Computed values

(1 1 1)-oriented ordered Ba0.5Sr0.5 surface (#227), 11.0 Å thick film by r²SCAN+SOC => density of states within about 0.2 eV of the Fermi energy 1.630 states/eV per atom
(0 0 1)-oriented AlGeSc surface (#139), 13.7 Å thick film by PBEsol => density of states within about 0.2 eV of the Fermi energy 0.466 states/eV per atom
(11-20)-oriented Cs2F6Tc surface (#164), 6.2 Å thick film by PBEsol (remark: doubtful: the average over energy may be far from the value at the Fermi level itself, and can even change the other way) => density of states within about 0.2 eV of the Fermi energy 1.832 states/eV per atom
(11-20)-oriented CaTe3Y2 surface (#164), 10.9 Å thick film by PBEsol => density of states within about 0.2 eV of the Fermi energy 0.557 states/eV per atom
(11-20)-oriented MoRu7 surface (#187), 4.1 Å thick film by HISS => density of states within about 0.2 eV of the Fermi energy 0.485 states/eV per atom
(10-11)-oriented Co3Fe4 surface (#166), 10.1 Å thick film by PBEsol => density of states within about 0.2 eV of the Fermi energy 0.714 states/eV per atom, DOS spin polarization near E_F -58.28 %, highest spin moment of any atom 2.936 Bohr magnetons
(1 0 0)-oriented CuHfPt2 surface (#139), 7.9 Å thick film by HSE06 => density of states within about 0.2 eV of the Fermi energy 0.678 states/eV per atom
(10-11)-oriented hcp tin surface (#194), 10.2 Å thick film by r2SCAN => density of states within about 0.2 eV of the Fermi energy 0.599 states/eV per atom
(1 0 0)-oriented BaPtZn3 surface (#107), 4.4 Å thick film by PBEsol (remark: doubtful: the cells may differ in a second way, such as a distortion that only some of them made, so their differences needn't come from the stated change) => density of states within about 0.2 eV of the Fermi energy 0.534 states/eV per atom
AlPt2Y (#166) by MS-PBEl => density of states within about 0.2 eV of the Fermi energy 0.477 states/eV per atom, average electron speed at the Fermi level 6.393 10⁵ m/s
In3Pt2, slab cut parallel to the (0001) plane, ~11 Å thick, outermost In replaced by Ga by r2SCAN => density of states within about 0.2 eV of the Fermi energy 0.297 states/eV per atom
(0 1 0)-oriented As4Sc5Se surface (#71), 5.4 Å thick film by r²SCAN+SOC => density of states within about 0.2 eV of the Fermi energy 0.367 states/eV per atom
(1 1 0)-oriented Cr4W surface (#87), 9.2 Å thick film by LDA => density of states within about 0.2 eV of the Fermi energy 0.833 states/eV per atom
(1 1 0)-oriented BaCa2Mg surface (#99), 11.6 Å thick film by optPBE-vdW (remark: doubtful) => density of states within about 0.2 eV of the Fermi energy 1.401 states/eV per atom
(10-10)-oriented In2Rh2Sn surface (#164), 3.8 Å thick film by HISS+SOC (remark: doubtful) => density of states within about 0.2 eV of the Fermi energy 0.539 states/eV per atom
Ca2O3Sc, slab cut parallel to the (001) plane, ~10 Å thick ({110} of the parent cubic lattice), outermost Ca replaced by Mg by PBEsol => density of states within about 0.2 eV of the Fermi energy 0.277 states/eV per atom
(11-20)-oriented AsS2Y3 surface (#164), 3.9 Å thick film by HSE12 (remark: doubtful) => density of states within about 0.2 eV of the Fermi energy 0.489 states/eV per atom
(1 0 0)-oriented Mo2Nb3W3 surface (#71), 9.0 Å thick film by r2SCAN => density of states within about 0.2 eV of the Fermi energy 0.673 states/eV per atom
Nb2TiVO8 (Cmmm), (100) surface, 9.9 Å film by PBEsol (remark: doubtful: the cell isn't fully relaxed) => density of states within about 0.2 eV of the Fermi energy 0.387 states/eV per atom, DOS spin polarization near E_F 25.13 %, highest spin moment of any atom 1.661 Bohr magnetons
NbPd (C2/m) by HSE06 => density of states within about 0.2 eV of the Fermi energy 0.520 states/eV per atom, average electron speed at the Fermi level 5.313 10⁵ m/s
(10-10)-oriented IrLi2Si3 surface (#194), 4.3 Å thick film by r2SCAN (remark: doubtful) => density of states within about 0.2 eV of the Fermi energy 0.360 states/eV per atom
CaLa2Ni2 (#65) by LDA => density of states within about 0.2 eV of the Fermi energy 0.939 states/eV per atom
(0 0 1)-oriented Al4CrHf surface (#51), 6.6 Å thick film by HSE12 => density of states within about 0.2 eV of the Fermi energy 0.252 states/eV per atom, highest spin moment of any atom 3.729 Bohr magnetons
CoAu2CuSn4 (P3m1) by HSE06 => density of states within about 0.2 eV of the Fermi energy 0.323 states/eV per atom
La2NiGa6 (Fm-3m), (111) surface, 15.3 Å film by HSE06 => density of states within about 0.2 eV of the Fermi energy 0.284 states/eV per atom
(10-10)-oriented HfPo surface (#194), 6.4 Å thick film by PBEsol => density of states within about 0.2 eV of the Fermi energy 0.437 states/eV per atom
(0001)-oriented AuPd2Sn4 surface (#166), 9.2 Å thick film by r2SCAN => density of states within about 0.2 eV of the Fermi energy 0.614 states/eV per atom
Ge2Hf3 (#127) by HSE06 => density of states within about 0.2 eV of the Fermi energy 0.482 states/eV per atom
(1 1 0)-oriented Ag2CaIn surface (#225), 7.3 Å thick film by r²SCAN+D3(BJ)-ATM (remark: doubtful) => density of states within about 0.2 eV of the Fermi energy 0.406 states/eV per atom
Ba2SrZn (P4mm), (110) surface, 11.4 Å film by vdW-DF2 => density of states within about 0.2 eV of the Fermi energy 1.339 states/eV per atom
MgTm (#221) by LDA => density of states within about 0.2 eV of the Fermi energy 7.679 states/eV per atom, average electron speed at the Fermi level 0.495 10⁵ m/s, DOS spin polarization near E_F -90.06 %, highest spin moment of any atom 1.211 Bohr magnetons
(0001)-oriented TaZn3 surface (#194), 20.0 Å thick film by vdW-DF3-opt1 (remark: doubtful) => density of states within about 0.2 eV of the Fermi energy 0.541 states/eV per atom